clean Cu(111), ordered monolayer of the alkyne C10H18 (R-C≡CH → RCC* + ½ H2, R = octyl), molecules packed at 3.64 per nm², 1 to a cell by rev-vdW-DF2 -> number of gauche defects in the chains 0 per cell, average number of bonds formed with the substrate 4 per molecule, mean bonding distance between carbon in the molecule and copper in the surface 2.13 Å